{"compound": "single Mo adatom on Cu(111) with Zr in a quarter of its top layer", "method": "RPBE", "remark": "the same calculation in r2SCAN+rVV10 missed its lab check on metal adatoms; the added element's arrangement is assumed", "adsorption energy relative to the free atom (negative = bound) [eV]": -2.720}
{"compound": "a single Co adatom on bare tetragonal W2N(001), of the β-Mo2N type", "method": "rev-vdW-DF2", "remark": "the same calculation in r2SCAN+rVV10 missed its lab check on metal adatoms; the adatom is metastable, as it's lower once it enters or rearranges the surface; the surface is metastable, as it has a lower form", "adsorption energy relative to the free atom (negative = bound) [eV]": -4.502}
{"compound": "single Mo adatom on one layer of pseudomorphic Co on Rh(111)", "method": "RPBE", "remark": "the same calculation in r2SCAN+rVV10 missed its lab check on metal adatoms; the adatom is metastable, as it's lower once it enters or rearranges the surface; it's partly embedded in the top layer; the added element's arrangement is assumed", "adsorption energy relative to the free atom (negative = bound) [eV]": -4.311}
{"compound": "a single Cu adatom on one layer of pseudomorphic Pt on Ir(111)", "method": "DFT (PBEsol)", "remark": "the same calculation in r2SCAN+rVV10 missed its lab check on metal adatoms; the added element's arrangement is assumed", "adsorption energy relative to the free atom (negative = bound) [eV]": -3.370}